Simulation summary

| formula | case | functional | remark | ⁶⁷Zn NQCC (C_Q) [MHz] |
|---|---|---|---|---|
| amorphous InGaZnO4 | Zn atom (bonded to 4 O; 3.72 Å from the defect) at interstitial H (charge -1; as H on metal; nearest metals Zn at 1.7 Å, Zn at 1.7 Å, Zn at 2.6 Å, Zn at 2.8 Å and Zn at 3.3 Å) | LAK on r2SCAN geometries | such values missed their lab check; a learned potential made the glass; usually not the lowest form at this charge; includes a lasting rearrangement of the glass | 34.0 |